[r2SCAN+rVV10] clean TiN (100) facet, reaction MoCl5 → MoCl4* + Cl* at a full inhibitor layer of butylphosphonic acid (bound by BuPO3H2 → PC4H10O3* + ½ H2; 5.6 per nm²), less one molecule per cell,, 1.78 nm² surface unit cell (remark: an unconfirmed saddle): q_Bader of the reacting Ti atom at the transition state = 1.90 e, q_Bader of the reacting Mo atom at the transition state = 1.77 e, q_Bader of the reacting Cl atom at the transition state = -0.75 e